Simulation summary

formula  symmetry  functional  remark  alloy formation enthalpy from the Cm parent compounds Mg₂Sn₂Se₃Te and Zn₂Sn₂Se₃Te [meV/atom]
MgZnSn2Se3Te  Cm  MACE-MPA-0 (machine-learned potential)  doubtful: the cell and its end members may not have kept one structure  2.511